First-principles data

- Sr$_{2}$SnO$_{4}$ [Cmce]: AM05 volume 15 Å³ per atom
- In3TeS2 [C2/m]: HSE06+D3(BJ) volume 29 Å³ per atom
- RbZnP [P-6m2]: DFT (LDA) volume 24 Å³ per atom
- Sr$_{4}$NiPtCu$_{2}$P$_{4}$ [Imm2], (001) biaxial strain, ε = +2%: WC volume 21 Å³ per atom
- ZrS$_{2}$Br$_{2}$ [C2/m], (001) biaxial strain, ε = +1%: DFT (LDA) volume 25 Å³ per atom
- AgMgSn [I4mm]: DFT (LDA) volume 20 Å³ per atom
- TaSe$_{2}$F [Imma]: DFT-r2SCAN volume 26 Å³ per atom
- In$_{4}$SeS$_{3}$ [Cm]: HSE06+D3(BJ) volume 26 Å³ per atom
- HfInTe$_{2}$ [R$\bar{3}$m]: SevenNet-l3i5 (machine-learned potential) volume 33 Å³ per atom
- TiCoSi [P-62m], -1.2% uniaxial strain along [11-20]: DFT-PBEsol volume 12 Å³ per atom
- Zr$_{3}$Cu$_{2}$AuGa$_{3}$Sn$_{3}$ [P$\bar{1}$]: DFT-PBEsol volume 18 Å³ per atom
- Ca$_{3}$AlO [Pm$\bar{3}$m]: PET-OMAD-S (machine-learned potential) volume 22 Å³ per atom
- CsLiCl$_{2}$ [P4/nmm]: DFT-PBEsol volume 27 Å³ per atom
- Y2TiNiCu2Al3 [Amm2]: r2SCAN+rVV10 volume 17 Å³ per atom
- Al$_{3}$NP$_{2}$ [Imm2]: DFT-r2SCAN volume 16 Å³ per atom
- HgIn$_{2}$PbBr$_{4}$ [C2/m]: HISS+SOC volume 34 Å³ per atom
- B2AsN [P-4m2], +0.5% biaxial strain in the (001) plane: HISS volume 9 Å³ per atom
- Ni$_{2}$CuAl [I4/mmm]: mBEEF volume 11 Å³ per atom
- RhPt [R$\bar{3}$m]: DFT-PBEsol volume 14 Å³ per atom
- AuCu2SbS4 [I-42m]: HSEsol volume 20 Å³ per atom
- KSr$_{2}$NSe [P4/mmm]: DFT-PBEsol volume 26 Å³ per atom
- V$_{2}$Co [I4/mcm]: MS1 volume 12 Å³ per atom
- WAl [I4$_{1}$/amd]: EAM (force field) (remark: doubtful) volume 17 Å³ per atom
- rocksalt HfC, (111) biaxial strain, ε = +1%: DFT-PBEsol volume 12 Å³ per atom